Calculated properties

Formula  Symmetry  Case  Method  Remark  Result
SrPb3S4  R-3m  +1% uniaxial strain along [1-100]  mBEEF  -  computed energy band gap 1.43 eV
orthorhombic Gd3C  Immm, orthorhombic  -  r2SCAN meta-GGA  without LO-TO splitting  top zone-centre optical mode 346 cm⁻¹